Computed values

cotunnite HfO₂ (Pnma, #62), (001)-plane biaxial strain: -3%
functional: r2SCAN
unit cell dimension a: 5.353 angstrom
b lattice parameter: 3.201 angstrom
lattice parameter c: 6.601 angstrom
calculated density: 12.36 g/cm³
average nearest-neighbour interatomic distance: 2.130 angstrom
minimum distance from Hf to its nearest neighbors: 2.099 angstrom
experiment: unstrained HfO2 (phase not stated): density = 10.2 g/cm³

In₃Al₄As₄Bi₃ (R3m, #160), under 1 GPa pressure
functional: r2SCAN
unit cell dimension a: 4.314 angstrom
lattice parameter c: 74.44 angstrom
calculated density: 5.727 g/cm³
average nearest-neighbour interatomic distance: 2.582 angstrom
minimum distance from In to its nearest neighbors: 2.634 angstrom
longest center-to-vertex distance in the In coordination polyhedron: 2.900 angstrom

CuCoTi₄ (P4/mmm, #123), (110)-plane biaxial strain: +1%
functional: PBEsol
unit cell dimension a: 2.927 angstrom
lattice parameter c: 10.12 angstrom
calculated density: 6.014 g/cm³
average nearest-neighbour interatomic distance: 2.603 angstrom
minimum distance from Co to its nearest neighbors: 2.536 angstrom
longest center-to-vertex distance in the Co coordination polyhedron: 2.570 angstrom

Ni₄PtFe₃ (Pmmm, #47)
functional: PBEsol
unit cell dimension a: 2.554 angstrom
b lattice parameter: 5.037 angstrom
lattice parameter c: 7.106 angstrom
calculated density: 10.85 g/cm³
average nearest-neighbour interatomic distance: 2.486 angstrom
minimum distance from Ni to its nearest neighbors: 2.472 angstrom